Calculated properties

rhombohedral RbLuO2(0001)/TiO2(110) [P4_2/mnm]; r2SCAN+rVV10 with HSE06 band edges; Ev(RbLuO2) - Ev(TiO2) 2.17 eV; Ec(RbLuO2) - Ec(TiO2) 3.97 eV
Ca0.5Pb0.5Zr0.5Hf0.5O3/LaY0.75Ga0.25O3 heterojunction, coherently strained to (001)-oriented Ca0.5Pb0.5Zr0.5Hf0.5O3; a dielectric-dependent hybrid + spin-orbit coupling (remark: this method failed a lab check: barrier for electrons); Ec(LaGa0.25Y0.75O3) - Ec(Ca0.5Pb0.5Zr0.5Hf0.5O3) 0.928 eV
stack of two Cr3S4 monolayers; r2SCAN+rVV10; out-of-plane interlayer force constant per unit area 60.1 GPa/nm; interlayer shear force constant per unit area 21.2 GPa/nm; z_min(upper-layer nuclei) − z_max(lower-layer nuclei) 2.94 angstrom
Gd3Si5 in contact with Ge(110); DFT-r2SCAN; specific interface energy γi 0.146 J/m^2